1. Li6YLuAs4 [C2/m, monoclinic]: DFT (PBEsol) (remark: without LO-TO splitting) top zone-centre optical mode 471 cm-1
2. Zn3AgAl2 [Pm, monoclinic]: DFT (PBEsol) (remark: doubtful: the cell and its end members may not have kept one structure) ΔH_mix relative to Ag2Al (Cmcm) and Zn2Al (Cmcm) 0.499 meV/atom
3. KSeO2H [P2_1/m, monoclinic]: DFT (r2SCAN) lowest optical phonon frequency at Γ (imaginary shown as negative) 52.07 cm-1, mean electronic dielectric constant ε∞ 2.778, direction-averaged n(0) 1.667
4. Ti3Ir2NiZnAl2 [Amm2, orthorhombic]: DFT (PBEsol) (remark: without LO-TO splitting) top zone-centre optical mode 358 cm-1
5. Ge7S5Se2 [R-3m]: PET-OMAD-S (machine-learned potential) GH 36.29 GPa, VRH-averaged elastic modulus E 92.62 GPa, single-crystal elastic constant C11 116.6 GPa, single-crystal elastic constant C12 36.87 GPa, single-crystal elastic constant C13 54.84 GPa, single-crystal elastic constant C33 94.85 GPa
6. CoGe [Pnma], -3% biaxial strain in the (010) plane: DFT (PBEsol) (remark: without LO-TO splitting) top zone-centre optical mode 309 cm-1
7. Ti2ZnSb3 [P-4m2, tetragonal]: DFT (PBEsol) bulk modulus K 100 GPa
8. GeSi7 [Cm, monoclinic], using the SnSi7 cell parameters: DFT (r2SCAN) (remark: without LO-TO splitting) top zone-centre optical mode 478 cm-1
9. InPS2Se2 [C2, monoclinic]: TM formation enthalpy -0.4 eV/atom
10. Mg4Au3Ga [P4/mmm, tetragonal]: DFT (PBEsol) formation enthalpy -0.5 eV/atom
11. Sb4GaNAs4 [I-4], on the lattice of In4GaNAs4: MVS average DOS within approximately ±0.2 eV of the Fermi level 0.311 states/eV per atom
12. SrCaNCl [P6_3mc, hexagonal]: DFT (PBEsol) V/N 20 Å3/atom